Relaxed structures from a DFT study of interstitial H near the interface of Si3N4 on Si(111)

They can include metastable forms and reference structures, such as a clean host or a free molecule. Learned potentials proposed many of the starting structures, and made any amorphous part.

A periodic cell (H25N83Si172), relaxed in r2SCAN:
280
Lattice="11.5491 0 0 0 13.3358 0 -0.9832 0.6514 26.3475" pbc="T T T"
N 1.018 13.267 0.235
Si 7.47 6.566 0.433
Si 10.966 0.503 0.548
Si 11.211 6.709 0.494
Si 3.699 6.944 0.634
Si 1.868 10.13 0.645
Si 1.635 3.36 0.689
Si 5.339 3.638 0.725
Si 5.753 10.201 0.733
Si 3.866 0.178 0.77
Si 9.369 3.46 0.91
Si 9.386 10.246 0.908
Si 7.617 0.158 1.059
Si 1.712 5.703 1.221
Si 11.376 9.012 1.276
Si 7.542 8.869 1.387
Si 1.96 12.346 1.392
Si 3.758 9.099 1.501
Si 3.591 2.366 1.607
Si 7.345 2.469 1.58
Si 9.356 5.71 1.567
Si 5.528 5.784 1.562
Si 5.697 12.375 1.625
Si 11.27 2.463 1.751
Si 9.537 12.418 1.784
Si 1.719 5.717 3.691
Si 11.377 9.042 3.721
Si 7.496 8.999 3.794
Si 3.678 9.082 3.846
Si 1.683 12.446 3.772
Si 3.632 2.404 3.939
Si 7.454 2.431 3.925
Si 9.395 5.733 3.91
Si 5.569 5.771 3.913
Si 5.542 12.421 3.939
Si 11.317 2.404 4.042
Si 9.45 12.414 4.061
Si 3.618 4.641 4.641
Si 1.734 7.929 4.556
Si 9.447 7.968 4.612
Si -0.165 11.257 4.641
Si 3.594 11.308 4.607
Si 7.473 11.256 4.629
Si 1.71 1.285 4.715
Si 5.554 1.308 4.726
Si 7.472 4.637 4.709
Si 11.353 4.651 4.653
Si 5.572 7.98 4.691
Si 9.366 1.312 4.771
Si 1.732 7.928 6.944
Si -0.223 4.631 7.015
Si 3.626 4.616 7.026
Si 5.557 7.97 7.04
Si 9.421 7.957 6.975
Si -0.188 11.294 6.993
Si 3.624 11.296 6.95
Si 7.456 11.283 6.993
Si 1.71 1.286 7.067
Si 5.558 1.304 7.07
Si 9.368 1.29 7.112
Si 7.486 4.629 7.052
Si 1.723 10.165 7.717
Si 9.402 10.189 7.707
Si 1.683 3.524 7.837
Si -0.201 6.844 7.761
Si 3.642 6.823 7.81
Si 7.482 6.855 7.788
Si 5.529 10.2 7.8
Si -0.225 13.526 7.838
Si 3.642 13.489 7.792
Si 5.571 3.53 7.862
Si 9.396 3.511 7.864
Si 7.439 13.495 7.882
Si 1.713 10.191 10.04
Si 9.382 10.186 10.031
Si -0.206 6.828 10.104
Si 7.457 6.84 10.136
Si 3.654 13.471 10.125
Si 1.664 3.528 10.214
Si 5.597 3.524 10.244
Si 9.372 3.488 10.236
Si 3.659 6.792 10.179
Si 5.518 10.194 10.161
Si -0.229 13.558 10.21
Si 7.422 13.487 10.268
Si -0.226 9.085 10.716
Si 3.631 2.371 10.807
Si 3.579 9.032 10.837
Si 7.469 9.074 10.838
Si 9.389 5.742 10.879
Si 1.716 12.403 10.881
Si 9.397 12.374 10.879
Si 1.703 5.763 11.001
Si -0.261 2.45 11.118
Si 5.595 5.737 11.105
Si 5.49 12.363 11.113
Si 7.471 2.357 11.155
Si -0.269 9.085 13.001
Si 3.612 2.374 13.095
Si 3.481 9.042 13.149
Si 9.396 5.8 13.2
Si 7.405 9.083 13.16
Si 9.388 12.342 13.198
Si 1.678 12.459 13.218
Si 1.783 5.808 13.388
Si 5.657 5.744 13.548
Si 5.404 12.314 13.549
Si 7.485 2.31 13.623
Si -0.296 2.563 13.56
Si 9.372 8.041 13.867
Si -0.199 11.256 13.884
Si 1.676 1.38 14.018
Si 3.684 4.521 14.026
Si 5.438 8.089 14.006
Si 7.458 11.248 14.02
Si 1.527 8.058 14.075
Si -0.228 5.016 14.232
Si 3.378 11.118 14.177
Si 9.528 1.057 14.294
Si 5.329 1.227 14.279
Si 7.701 4.635 14.362
H 7.649 11.041 15.488
N 3.585 3.952 15.636
N 9.677 8.184 15.587
N 5.34 8.654 15.643
N 0.113 11.211 15.63
N 1.965 1.515 15.724
H 7.161 2.093 15.783
N 1.019 8.409 15.801
N 2.958 10.439 15.809
N -0.511 5.819 15.869
N 9.81 13.593 15.871
N 4.788 1.264 15.998
H 9.372 9.075 15.969
N 8.212 4.694 16.058
Si 3.377 2.308 16.239
Si -0.432 7.575 16.316
H 6.071 8.294 16.254
Si 1.289 10.088 16.321
H 1.536 0.866 16.388
Si 4.242 9.538 16.626
Si 9.807 4.927 16.738
Si 10.91 12.382 16.653
N 7.199 2.172 16.8
H -0.186 3.077 16.812
N 10.454 3.371 17.147
Si 4.085 4.449 17.233
N 6.995 12.966 17.241
Si 8.715 13.365 17.2
Si 5.927 1.114 17.312
Si 7.173 3.866 17.262
N 5.707 4.587 17.483
H 3.142 7.615 17.532
H 8.15 7.755 17.498
H 3.406 12.411 17.562
H 2.033 5.381 17.659
N 5.134 10.55 17.675
N 9.613 11.881 17.655
N 0.586 13.054 17.72
N 3.316 2.946 17.799
N 3.575 8.496 17.8
N 10.807 8.113 18.038
N 0.941 10.368 18.026
Si 6.532 11.478 18.023
N 2.954 5.541 18.057
H 0.194 0.503 18.238
N 9.591 5.763 18.234
Si 9.241 7.39 18.394
N 9.346 0.976 18.502
Si 9.709 2.637 18.483
N 7.774 10.323 18.493
N 3.125 12.158 18.505
N 8.209 3.547 18.671
Si 1.46 11.917 18.699
N 5.089 1.405 18.913
H 10.204 5.418 18.966
Si 0.049 9.287 19.037
Si 9.184 11.153 19.112
Si 4.355 11.147 19.168
Si 3.845 2.622 19.328
Si 4.331 8.381 19.32
H 7.198 0.952 19.45
N 6.028 8.094 19.366
N 5.787 12.047 19.459
Si 7.253 9.23 19.642
H 0.072 3.33 19.716
N -0.671 2.653 19.841
Si 3.058 5.548 19.786
Si 8.51 0.547 19.927
H 1.914 1.428 19.913
N 8.409 7.773 19.963
N 10.292 10.093 19.983
Si 5.384 13.55 20.099
Si 7.75 4.164 20.154
N 3.606 7.124 20.167
N 2.542 2.112 20.325
N 4.08 4.179 20.26
N 6.607 5.419 20.288
N 4.022 9.828 20.274
N 8.501 12.227 20.313
N 1.121 8.924 20.372
N 1.353 11.954 20.431
Si 6.778 7.018 20.459
N 1.577 5.911 20.793
H 8.998 7.892 20.797
Si 2.125 7.608 20.927
N 9.219 4.394 21.013
N 6.657 3.196 21.084
N 8.864 1.585 21.242
Si 5.496 4.426 21.219
N 7.101 9.885 21.186
N 4.16 12.902 21.199
Si 9.979 2.849 21.289
Si 1.296 10.462 21.368
N 6.32 0.628 21.476
Si 2.539 12.616 21.614
Si 7.703 11.445 21.706
Si 10.19 9.983 21.76
Si 7.299 1.902 21.923
Si 2.222 2.368 21.99
Si 3.684 9.723 22.049
N 6.477 7.34 22.13
N 0.865 3.487 22.333
Si 0.955 5.262 22.273
N 2.689 8.3 22.409
N 2.635 11.024 22.361
Si 9.505 4.97 22.548
Si 6.5 8.958 22.529
N 0.1 10.374 22.517
Si 5.343 13.036 22.477
N 2.136 0.685 22.59
N 9.076 11.007 22.571
N -0.638 5.918 22.709
N 9.65 8.53 22.725
N 5.301 4.945 22.898
N 6.486 11.879 22.944
N 5.008 9.589 23.066
N 3.392 2.804 23.192
N 9.954 3.286 23.186
N 8.172 5.596 23.3
Si 6.518 6.118 23.378
N 1.967 5.86 23.524
N 7.415 2.05 23.59
Si 10.592 7.359 23.663
Si 0.039 2.922 23.819
Si 8.897 9.761 23.765
Si 3.22 1.182 23.886
Si 2.09 7.558 23.856
N 4.787 13.829 23.863
Si 4.406 3.93 24.041
N 7.247 9.49 24.042
N 0.489 8.158 24.142
Si 5.94 10.661 24.068
Si 0.188 9.884 24.176
H 1.932 5.298 24.373
Si 6.106 1.421 24.543
Si 8.758 2.715 24.496
N 10.157 10.064 24.881
H 2.043 11.123 24.919
N 5.338 2.847 25.025
Si 8.381 5.828 25
N 6.761 6.546 25.107
H 3.929 8.277 25.062
N 9.742 6.919 25.159
N 3.06 7.783 25.247
N 1.147 10.78 25.243
H 4.92 12.232 25.229
Si 0.77 1.508 25.334
H 3.727 5.81 25.332
H 10.083 11.006 25.251
N 2.453 1.023 25.393
N 9.428 1.527 25.38
N 0.572 3.331 25.413
N 3.942 4.822 25.423
N 5.045 11.23 25.379
H 6.06 3.425 25.456
N 8.502 4.169 25.488
H 7.836 13.771 25.487
N 6.836 13.825 25.719
H 8.193 11.268 25.824

A periodic cell (H51N166Si344, charge +1), relaxed in HSE06:
561
Lattice="11.5491 13.3358 0 -11.5491 13.3358 0 -0.9832 0.6514 26.3475" pbc="T T T"
N 1.027 13.262 0.282
Si -4.118 19.867 0.422
Si 1.635 3.398 0.493
Si -4.073 6.527 0.469
Si -0.36 6.709 0.473
Si -0.618 13.826 0.511
Si -0.375 20.006 0.481
Si 3.66 6.915 0.553
Si 1.862 10.118 0.638
Si 3.664 20.276 0.641
Si 1.78 23.503 0.648
Si -0.284 0.328 0.745
Si -5.857 10.196 0.721
Si 5.756 10.188 0.719
Si -8.063 13.511 0.732
Si 1.601 16.658 0.696
Si -6.272 16.929 0.665
Si 3.909 13.485 0.842
Si 5.341 16.97 0.754
Si -2.209 10.231 0.906
Si -2.234 16.77 0.888
Si -2.182 23.561 0.926
Si -2.161 3.413 1.001
Si -4.074 13.476 1.05
Si 1.681 5.698 1.179
Si 7.647 13.539 1.162
Si 1.687 19.012 1.209
Si -0.201 9.016 1.258
Si -0.203 22.312 1.282
Si 7.522 8.841 1.39
Si -4.052 8.859 1.397
Si 1.979 12.316 1.435
Si -7.861 9.119 1.494
Si 3.755 9.067 1.454
Si -9.951 12.387 1.488
Si -6.086 12.402 1.54
Si -8.047 15.708 1.542
Si -6.076 19.079 1.507
Si -2.176 5.69 1.6
Si 5.745 12.341 1.649
Si 3.585 15.687 1.624
Si -4.268 15.79 1.554
Si 7.323 15.822 1.633
Si -2.229 19.017 1.556
Si 5.505 19.121 1.585
Si -0.19 2.428 1.724
Si -0.328 15.774 1.732
Si -2.113 12.418 1.753
Si 9.539 12.408 1.811
Si 1.697 5.701 3.66
Si -0.196 9.028 3.704
Si 1.692 19.023 3.69
Si -0.203 22.348 3.731
Si -4.083 8.989 3.796
Si 7.475 8.978 3.795
Si -7.901 9.066 3.845
Si 3.663 9.059 3.811
Si 1.67 12.432 3.797
Si -2.166 5.728 3.936
Si -9.905 12.396 3.863
Si -6.06 12.414 3.88
Si -7.973 15.724 3.892
Si -4.14 15.755 3.902
Si -2.188 19.044 3.904
Si -6.018 19.086 3.872
Si 5.548 19.097 3.933
Si -0.216 2.395 4.032
Si -2.128 12.407 4.036
Si 5.536 12.404 3.957
Si -0.264 15.719 4.03
Si 3.606 15.729 3.958
Si 7.43 15.762 3.967
Si 9.457 12.392 4.092
Si 1.717 7.915 4.529
Si 3.589 4.621 4.619
Si -2.123 7.968 4.615
Si -0.195 11.243 4.624
Si 7.468 11.236 4.634
Si -7.966 11.284 4.627
Si -4.116 11.258 4.59
Si 3.587 11.281 4.601
Si -0.224 17.966 4.647
Si 1.712 21.241 4.554
Si -2.128 21.276 4.617
Si -0.202 4.644 4.653
Si -6.003 7.972 4.696
Si 5.548 7.955 4.673
Si -9.854 14.596 4.74
Si -6.043 14.631 4.69
Si 1.683 14.611 4.719
Si 5.534 14.629 4.741
Si -4.116 17.957 4.694
Si 3.599 17.966 4.652
Si 7.457 17.971 4.732
Si -0.192 24.543 4.701
Si -2.222 14.637 4.753
Si 9.37 14.643 4.761
Si 1.71 7.918 6.924
Si 3.604 11.279 6.946
Si 1.705 21.244 6.945
Si -0.238 4.622 7.017
Si -6.02 7.965 7.045
Si -2.152 7.956 6.977
Si 5.532 7.955 7.025
Si -7.948 11.283 6.966
Si -4.129 11.284 6.965
Si -0.216 11.288 6.979
Si 7.441 11.271 6.998
Si -6.027 14.632 7.046
Si -7.949 17.942 7.01
Si -0.25 17.946 7.014
Si 3.602 17.939 7.035
Si -4.096 17.951 7.042
Si -2.156 21.271 6.982
Si -0.217 24.605 7.038
Si -4.084 4.625 7.069
Si -9.857 14.614 7.087
Si -2.212 14.617 7.097
Si 1.683 14.612 7.07
Si 5.535 14.627 7.082
Si 9.36 14.623 7.106
Si -2.178 10.193 7.692
Si 1.698 10.155 7.702
Si -2.174 23.501 7.725
Si 1.706 23.48 7.729
Si 1.668 3.52 7.845
Si -0.219 6.841 7.754
Si 3.619 6.815 7.797
Si -4.09 6.854 7.79
Si -6.038 10.196 7.805
Si 5.512 10.186 7.792
Si -11.791 13.515 7.848
Si -7.927 13.479 7.8
Si -0.254 13.518 7.827
Si 3.618 13.476 7.787
Si 1.662 16.847 7.842
Si 3.619 20.148 7.812
Si -4.097 20.174 7.787
Si -0.224 20.159 7.762
Si -2.166 3.506 7.866
Si -4.142 13.491 7.865
Si 7.431 13.489 7.875
Si -2.182 16.834 7.859
Si -6.008 16.855 7.854
Si 5.552 16.855 7.867
Si -2.194 10.192 10.02
Si 1.689 10.188 10.028
Si -2.192 23.507 10.045
Si -4.117 6.84 10.136
Si -0.226 6.832 10.1
Si -7.918 13.468 10.134
Si 3.632 13.467 10.12
Si -0.23 20.146 10.107
Si -4.124 20.163 10.138
Si 1.694 23.513 10.051
Si -2.191 3.485 10.238
Si 1.646 3.529 10.222
Si 3.635 6.792 10.169
Si -6.052 10.192 10.167
Si 5.499 10.188 10.155
Si -11.794 13.552 10.218
Si -0.254 13.556 10.201
Si -2.204 16.81 10.237
Si -5.982 16.856 10.243
Si 1.646 16.851 10.22
Si 5.58 16.85 10.248
Si 3.631 20.118 10.178
Si -4.157 13.483 10.258
Si 7.413 13.484 10.263
Si -0.251 9.091 10.71
Si -0.246 22.404 10.716
Si -7.985 9.022 10.841
Si 3.558 9.033 10.831
Si -4.096 9.075 10.833
Si -7.94 15.704 10.821
Si 3.618 15.699 10.818
Si -4.103 22.398 10.838
Si -2.179 5.746 10.867
Si -9.85 12.393 10.887
Si -2.177 12.378 10.872
Si 1.693 12.402 10.866
Si 9.385 12.364 10.882
Si -2.188 19.067 10.873
Si 1.687 5.769 11.002
Si 1.683 19.083 11.007
Si -0.273 2.446 11.119
Si -6.081 12.363 11.12
Si 5.479 12.364 11.095
Si -0.278 15.778 11.119
Si -5.988 19.069 11.113
Si 5.569 19.066 11.096
Si -4.108 15.685 11.152
Si 7.463 15.688 11.156
Si -0.295 9.108 12.999
Si -0.292 22.397 13
Si 3.464 9.066 13.147
Si -7.965 15.712 13.114
Si 3.616 15.702 13.112
Si -2.183 5.817 13.187
Si -4.165 9.091 13.153
Si 9.38 12.335 13.202
Si -9.888 12.446 13.226
Si -2.191 12.356 13.194
Si 1.657 12.471 13.201
Si -2.189 19.117 13.195
Si -4.163 22.413 13.159
Si 3.458 22.363 13.152
Si 1.774 5.838 13.389
Si 1.758 19.116 13.395
Si 5.399 12.325 13.525
Si 5.622 19.078 13.531
Si -0.306 2.578 13.553
Si -6.174 12.318 13.559
Si -4.106 15.64 13.624
Si 7.491 15.646 13.627
Si -0.307 15.889 13.565
Si -5.936 19.086 13.568
Si -2.194 8.059 13.869
Si -0.22 11.285 13.885
Si -2.199 21.358 13.865
Si -0.208 24.568 13.884
Si -6.123 8.086 13.994
Si 5.417 8.113 14.014
Si 7.444 11.249 14.005
Si -4.116 11.257 14.011
Si -9.897 14.712 14.02
Si 1.682 14.717 14.025
Si 1.513 8.098 14.073
Si -7.901 17.849 14.059
Si 3.668 17.84 14.05
Si 1.507 21.366 14.067
Si -0.243 5.053 14.204
Si -8.183 11.096 14.186
Si 3.375 11.149 14.157
Si -0.263 18.333 14.225
Si -3.887 4.659 14.339
Si -2.053 14.406 14.29
Si 9.54 14.386 14.296
Si -6.263 14.565 14.314
Si 5.352 14.56 14.297
Si -3.895 17.961 14.349
H -3.919 11.056 15.477
H 7.616 11.064 15.477
N -1.885 8.23 15.586
N -6.199 8.652 15.628
N 5.351 8.744 15.631
N 0.105 11.271 15.627
N -1.895 21.497 15.586
N 0.12 24.504 15.625
N -9.632 14.831 15.73
N 2.009 14.817 15.724
N -8.018 17.263 15.663
N 3.591 17.257 15.659
N -0.528 5.893 15.818
N 1.016 8.479 15.793
N -8.59 10.396 15.813
N 2.97 10.507 15.803
H -4.447 15.386 15.808
H 7.156 15.509 15.78
N 1.002 21.705 15.79
N -1.772 13.629 15.874
N 9.842 13.55 15.855
N -0.557 19.132 15.855
N -3.416 4.803 16.032
H -2.206 9.117 15.96
N -6.815 14.608 16.031
N 4.836 14.58 16.025
N -3.389 18.003 16.043
H -2.173 22.401 15.956
H -5.456 8.298 16.224
H 6.117 8.434 16.222
Si -0.434 7.644 16.306
Si 1.296 10.161 16.313
Si -8.242 15.633 16.279
Si 3.416 15.607 16.255
Si -0.454 20.882 16.306
Si 1.29 23.375 16.314
H -10.036 14.152 16.376
H 1.548 14.198 16.392
Si -1.797 5.013 16.648
Si -7.298 9.505 16.632
Si 4.265 9.629 16.623
H -0.249 3.191 16.676
Si -0.657 12.431 16.664
Si -1.803 18.264 16.723
Si -0.602 25.686 16.65
N -4.39 15.48 16.821
N 7.206 15.592 16.793
H -0.247 16.422 16.826
N -1.217 3.401 16.882
N -4.595 12.971 17.243
Si -2.881 13.4 17.191
Si 8.78 13.351 17.211
N -1.142 16.728 17.175
N 7.057 13.015 17.28
Si 5.994 14.494 17.337
Si -4.422 17.18 17.253
Si 7.152 17.282 17.264
Si -7.512 17.762 17.255
Si 4.08 17.756 17.257
Si -5.69 14.449 17.351
H 3.201 7.694 17.513
H -3.382 7.853 17.513
N -5.89 17.873 17.487
N 5.683 17.976 17.512
H 3.163 20.896 17.531
H -3.427 21.183 17.507
H 2.054 5.561 17.56
H -8.123 12.333 17.583
H 3.468 12.496 17.566
N -6.404 10.504 17.695
N 5.178 10.631 17.682
N -1.959 11.932 17.655
N -10.917 12.988 17.723
N 0.576 13.117 17.724
N -1.89 25.217 17.676
N 3.605 8.583 17.795
N 3.374 16.221 17.828
N -8.344 16.287 17.849
H 2.003 18.584 17.766
N 3.612 21.768 17.793
N 2.971 5.615 17.988
N -0.725 8.201 18.037
N 0.957 10.469 18.016
Si -5.022 11.466 18.012
N -0.753 21.414 18.03
N 0.949 23.635 18.02
Si 6.589 11.533 18.061
N 2.933 18.795 18.109
N -1.945 5.83 18.161
H -11.287 13.796 18.219
H 0.201 13.913 18.231
N -2.045 19.112 18.203
Si -1.853 2.705 18.302
Si -2.28 7.452 18.381
N 9.428 14.359 18.44
Si -2.341 20.747 18.377
N -3.765 10.333 18.489
N 7.815 10.372 18.537
N -8.407 12.08 18.522
N 3.173 12.241 18.502
N -2.269 14.341 18.508
Si -1.903 15.996 18.496
N -3.325 3.606 18.641
Si -10.065 11.831 18.705
Si 1.502 12.012 18.694
N -3.4 16.9 18.677
H -1.385 5.428 18.904
N -6.581 14.726 18.947
H -1.453 18.757 18.944
Si 0.051 9.402 19.027
N 5.223 14.788 18.974
Si 0.057 22.564 19.034
Si -2.389 11.204 19.109
Si -2.308 24.513 19.146
H 0.247 3.399 19.182
Si -7.17 11.096 19.205
Si 4.402 11.228 19.164
Si -7.176 8.323 19.31
Si 4.368 8.463 19.308
N -5.475 8.074 19.379
N -5.748 12.031 19.45
H -4.454 14.315 19.444
Si -7.877 15.937 19.408
Si 3.925 15.942 19.363
N -5.497 21.488 19.365
N -0.563 2.868 19.466
N 5.85 12.097 19.504
H 7.385 14.397 19.547
Si -4.27 9.236 19.643
Si 3.007 5.665 19.704
Si -4.256 22.595 19.665
H -0.016 16.712 19.755
Si 3.126 18.812 19.824
Si -3.131 13.909 19.906
H -9.761 14.702 19.923
N -0.734 16.008 19.87
N -3.094 7.805 19.967
N -1.255 10.193 19.991
Si 8.732 13.981 19.955
H 1.907 14.865 19.961
N -3.152 21.102 19.97
N -1.233 23.392 19.99
Si -6.22 13.514 20.096
Si -3.908 17.517 20.142
Si -3.682 4.179 20.175
N 3.644 7.202 20.154
Si 5.587 13.624 20.171
N -7.618 17.559 20.248
N 3.643 20.403 20.164
N -4.861 5.413 20.304
N 1.151 9.108 20.349
N -7.493 9.748 20.278
N 4.058 9.907 20.268
N -3.103 12.267 20.298
N 8.623 12.296 20.344
N 4.193 17.475 20.297
N -5.044 18.781 20.278
N -10.165 11.812 20.433
N 1.45 12.099 20.437
N -9.154 15.327 20.443
N 2.602 15.475 20.378
N 1.123 22.153 20.367
N 1.469 6.195 20.511
Si -4.704 7.015 20.47
Si -4.808 20.376 20.456
Si 2.15 7.785 20.836
H -2.496 7.939 20.787
N 1.632 19.162 20.825
H -2.554 21.199 20.797
N -2.195 4.525 20.941
Si 2.158 20.861 20.922
Si -1.13 3.142 21.034
N -2.432 17.739 21.009
N -5.005 16.559 21.073
N -4.407 9.905 21.188
N 7.143 9.916 21.205
N -7.368 12.73 21.167
N -2.799 14.943 21.227
N 9.216 15.131 21.168
N 6.858 16.579 21.241
Si -6.181 17.787 21.188
N 4.326 13.078 21.296
Si -1.694 16.193 21.263
Si 5.614 17.755 21.256
Si 1.324 10.61 21.366
Si 1.309 23.661 21.366
N -5.342 13.993 21.497
N 6.592 14.008 21.547
Si -8.959 12.406 21.611
Si 2.681 12.714 21.621
Si -3.882 11.489 21.697
Si 7.77 11.487 21.717
N 0.42 3.921 21.82
Si -1.367 10.124 21.77
Si -1.344 23.276 21.76
Si 0.704 5.606 21.913
Si -4.357 15.267 21.911
Si -7.829 9.597 22.04
Si 3.709 9.801 22.035
Si 7.658 15.287 21.972
N -4.998 7.361 22.139
Si -9.592 15.338 22.145
Si 2.333 15.724 22.051
N -5.108 20.682 22.135
N 2.694 11.124 22.346
Si 0.974 18.565 22.299
N 2.673 8.412 22.371
N -8.905 10.846 22.361
N 0.928 16.787 22.414
N 2.711 21.526 22.412
Si -2.08 5.056 22.526
Si -4.982 8.976 22.533
N 0.111 10.508 22.508
Si -6.273 13.011 22.49
Si 5.529 13.153 22.549
Si -2.093 18.32 22.525
Si -5.041 22.308 22.526
N 0.113 23.628 22.521
N -0.795 6.209 22.554
N -2.485 11.165 22.578
N -2.43 24.316 22.584
N -9.275 13.675 22.655
N 2.259 14.063 22.677
N -0.648 19.209 22.709
N -1.903 21.825 22.72
N -1.935 8.711 22.753
N -5.105 11.882 22.944
N -6.378 18.266 22.886
N 5.313 18.354 22.89
N 6.576 11.905 22.99
H 2.692 5.614 23.054
N -6.507 9.531 23.064
N 5.029 9.641 23.054
N -1.617 16.608 23.146
N 1.759 5.972 23.247
N -11.031 15.252 23.19
N -8.337 16.017 23.215
N 3.504 16.17 23.247
N -3.423 5.57 23.334
N -3.436 18.903 23.288
N -1.588 3.625 23.393
Si -5.015 6.159 23.402
Si -5.107 19.425 23.365
Si 0.105 3.539 23.508
N -4.179 15.387 23.582
N 1.939 19.156 23.575
Si -1.052 7.497 23.656
N 7.832 15.247 23.67
Si -0.965 20.663 23.668
Si 1.983 7.625 23.766
Si -2.662 9.932 23.782
Si -0.012 16.336 23.798
Si -2.649 23.059 23.755
N -6.811 13.777 23.928
Si 3.383 14.562 23.941
H 0.265 14.757 23.926
Si 2.084 20.848 23.872
N 4.994 13.941 23.956
Si -8.423 14.371 23.953
Si -7.279 17.158 24.008
Si 4.529 17.308 24.049
N -4.297 22.812 24.044
N 0.424 8.253 24.123
N -4.285 9.547 24.055
Si -5.638 10.651 24.059
Si 5.977 10.677 24.064
Si 0.171 9.983 24.159
N 0.483 21.449 24.161
Si 0.173 23.174 24.185
H 1.982 18.571 24.401
Si -5.483 14.738 24.537
Si -2.827 16.029 24.477
Si -2.415 2.689 24.587
Si 6.381 14.874 24.559
N -1.391 10.202 24.892
H 2.062 11.144 24.935
H -9.585 11.156 24.929
Si -11.024 15.042 24.894
N 5.651 16.337 24.929
N -1.409 23.329 24.895
Si -3.147 5.731 25.02
H 3.893 8.129 24.955
N -6.281 16.15 24.999
Si -3.215 19.141 24.982
N -1.827 6.901 25.147
N -4.83 19.853 25.096
N -1.836 20.21 25.148
H 3.914 21.578 25.078
N 0.632 3.491 25.165
N -4.766 6.482 25.167
N 2.988 7.714 25.155
N 1.152 10.834 25.244
H -6.683 12.201 25.205
H 4.994 12.276 25.241
H -1.437 11.127 25.299
N -2.033 14.867 25.3
H 6.356 16.96 25.32
H -8.066 19.03 25.286
N 3.051 21.079 25.262
N 1.087 24.111 25.258
H -1.488 24.262 25.28
N -1.221 1.486 25.366
N -6.539 11.205 25.371
N 5.127 11.277 25.393
N -9.479 14.284 25.352
N 2.538 14.379 25.431
N 0.565 16.57 25.384
H -5.57 16.772 25.38
N -7.703 18.089 25.373
N 3.97 18.114 25.445
H 3.712 19.093 25.369
H -3.728 13.767 25.511
Si 0.893 14.859 25.528
N -3.077 17.478 25.468
N -2.981 4.058 25.597
H 7.741 13.357 25.576
N -4.721 13.856 25.725
H -3.409 11.249 25.823
H 8.198 11.257 25.835
N 7.086 14.078 25.845
